DFT results

* SrCrZr2N4 [Cmcm]: r2SCAN net magnetization 0.00 Bohr magnetons per atom
* VCo$_{3}$Ni$_{12}$ [P4/mmm]: r2SCAN net magnetization 0.00 Bohr magnetons per atom